When MgCd2O3 [Cmc21] is calculated with r²SCAN, the heat of formation is -1.8 eV atom⁻¹.
When FeOF [P42/m] is calculated with r²SCAN+U, the heat of formation is -2.1 eV atom⁻¹.
We ran r²SCAN+rVV10 on Ge2AsTe3 [Immm] and found that its heat of formation is 0.1 eV atom⁻¹.
When Mo4N3 [I4/mmm] is calculated with r²SCAN, the heat of formation is -0.2 eV atom⁻¹.